Simulation summary

Within SevenNet-l3i5+D3(BJ) (machine-learned potential), ordered In₀.₄Al₀.₆As [C2] ((001) in-plane biaxial strain of -1%) is found to have an energy relative to the unstrained cell of 1.509 meV/atom and a mean in-plane stress, positive in tension of -0.959 GPa.